At the DFT (PBEsol) level, Al at the Si position in Rh3Si (I4/mcm, tetragonal) (1 of 8 replaced) shows an electronic DOS in a window of about ±0.4 eV centered on the Fermi energy of 0.873 states/eV per atom.

According to DFT-LDA, Ca2TiIr3 (P63/mmc) has an electronic DOS in a window of about ±0.4 eV centered on the Fermi energy of 0.680 states/eV per atom.

At the HSEsol level, Se at the S position (site 5 of 8) in TaNb2WS8 (R3m, rhombohedral) (1 of 24 replaced) shows an electronic DOS in a window of about ±0.4 eV centered on the Fermi energy of 0.441 states/eV per atom.

At the DFT (PBEsol) level, CoNiAl5 (Cm) shows an electronic DOS in a window of about ±0.4 eV centered on the Fermi energy of 0.486 states/eV per atom, a near-EF spin polarization of -9.51 % and a maximum local spin moment of 0.534 μB.

At the MS-PBEl level, PtBiSe (P2_13, cubic) shows an electronic DOS in a window of about ±0.4 eV centered on the Fermi energy of 0.427 states/eV per atom.

At the HSEsol level, Ag2Cu3In (P3m1, trigonal) shows an electronic DOS in a window of about ±0.4 eV centered on the Fermi energy of 0.261 states/eV per atom.

At the r²SCAN+SOC level, P at the S position in Pd2InS3 (P-3m1, trigonal) (1 of 18 replaced) shows an electronic DOS in a window of about ±0.4 eV centered on the Fermi energy of 0.364 states/eV per atom.

At the r2SCAN meta-GGA level, Fe at the Mn position in YMnCrSi2 (I-4m2, tetragonal) (1 of 5 replaced) (remark: doubtful) shows an electronic DOS in a window of about ±0.4 eV centered on the Fermi energy of 0.353 states/eV per atom, a near-EF spin polarization of -2.58 %, a total spin moment per cell of 3.002 μB and a maximum local spin moment of 3.409 μB.

At the WC level, Sc2Pt9Zn (P4/mmm, tetragonal) shows an electronic DOS in a window of about ±0.4 eV centered on the Fermi energy of 0.677 states/eV per atom.

At the r2SCAN meta-GGA level, Zn substituting for Ga in VCrFeGa (F-43m) (1 in 8) (remark: doubtful) shows an electronic DOS in a window of about ±0.4 eV centered on the Fermi energy of 0.749 states/eV per atom, a near-EF spin polarization of -6.95 %, a total spin moment per cell of 24.35 μB and a maximum local spin moment of 2.583 μB.

At the DFT (PBEsol) level, a neutral V vacancy (next to 6 Ga and 6 V) in V5Ga3 (I-4m2) (32-atom cell) shows an electronic DOS in a window of about ±0.4 eV centered on the Fermi energy of 0.789 states/eV per atom.

At the r2SCAN meta-GGA level, a neutral Ga vacancy defect in CaAu2GaAl (P4/nmm, tetragonal) (30-atom host supercell) shows an electronic DOS in a window of about ±0.4 eV centered on the Fermi energy of 0.414 states/eV per atom.

At the DFT (PBEsol) level, Fe substituting for Co (13-fold site) in ScTi2Co3 (P4/mmm) (1 in 12) shows an electronic DOS in a window of about ±0.4 eV centered on the Fermi energy of 0.907 states/eV per atom, a near-EF spin polarization of 9.06 %, a total spin moment per cell of 4.909 μB and a maximum local spin moment of 0.607 μB.

At the BEEF-vdW level, a neutral Ni vacancy in ZrNi4P2 (P42/mnm) (28-atom cell) shows an electronic DOS in a window of about ±0.4 eV centered on the Fermi energy of 0.723 states/eV per atom.

At the r2SCAN meta-GGA level, TiHf2NbO8 (P1, triclinic) shows an electronic DOS in a window of about ±0.4 eV centered on the Fermi energy of 0.249 states/eV per atom, a near-EF spin polarization of 79.78 % and a maximum local spin moment of 0.510 μB.

According to HSE06 hybrid DFT, Ti5Te4 (I4/m, tetragonal) has an electronic DOS in a window of about ±0.4 eV centered on the Fermi energy of 0.604 states/eV per atom.